We ran HISS on the Ti-Ga compound Ti₅Ga (space group Cmmm, no. 65) (uniaxial strain ε = +2% along [001]) and found that its volume is 16.6 Å³ per atom.